Simulation summary

Al₄In₂P₅Sb (P3m1, no. 156) by DFT (PBEsol) => θD from elastic constants 365.2 K
CoScC₂ (Amm2, no. 38) by hybrid DFT (HSE06) => θD from elastic constants 672.4 K
Y₂PTe (R-3m, no. 166) by DFT (PBEsol) => θD from elastic constants 336.6 K
CGe3Si (Imm2) by PET-OMAD-S (machine-learned potential) => θD from elastic constants 433.0 K
Zn₂PdLaCa (Imm2, no. 44) by DFT (PBEsol) => θD from elastic constants 236.1 K
Ge3C (P-3m1) by hybrid DFT (HSE06) => θD from elastic constants 443.6 K
Y₂GaInN₄ (R3m, no. 160) by DFT (PBEsol) => θD from elastic constants 335.6 K
Rh₃Cu₂LiS₆ (R-3, no. 148) by DFT (PBEsol) => θD from elastic constants 232.9 K
Cd3ZnSeTe3 (R3m) by DFT (PBEsol) => θD from elastic constants 176.9 K
MoAs2 (C2/m), at 10 GPa by DFT (PBEsol) => θD from elastic constants 471.3 K
Cd2Hg2S3Te (Pm) by Stillinger-Weber (force field) => θD from elastic constants 225.3 K
Ba2WO5 (C2/c) by MACE-MPA-0 (machine-learned potential) => θD from elastic constants 310.0 K
CsRbLi4P2 (Pmm2) by DFT (PBEsol) => θD from elastic constants 250.8 K
AlInBP₃ (Cm, no. 8) by PET-MAD-S 1.6 (machine-learned potential) => θD from elastic constants 490.9 K
Cu2InAlTeSe3 (P1) by DFT (PBEsol) => θD from elastic constants 245.7 K
Tl₂GaZr (I4/mmm, no. 139) by hybrid DFT (HSE06) => θD from elastic constants 246.2 K
ZrIn₂F₆ (P-3m1, no. 164) by rVV10 => θD from elastic constants 174.0 K
AlGa₂In₂P₅ (Imm2, no. 44) by PET-OMAD-S+D3(BJ) (machine-learned potential) => θD from elastic constants 352.9 K
K2NaLiSSe (Pmm2) by vdW-DF-C09 => θD from elastic constants 278.5 K
TiHf₃CN₃ (Pmmm, no. 47) by hybrid DFT (HSE06) => θD from elastic constants 592.0 K
MgCa₂Ba (P4/mmm, no. 123) by DFT (PBEsol) => θD from elastic constants 185.4 K
Zn₅MgS₃Se₃ (P3m1, no. 156) by DFT (PBEsol) => θD from elastic constants 301.5 K
Ag₃ZnCa₈ (P422, no. 89) by PET-OMat-S (machine-learned potential) => θD from elastic constants 210.5 K
GaPtTiSc (P4mm, no. 99) by hybrid DFT (HSE06) => θD from elastic constants 333.4 K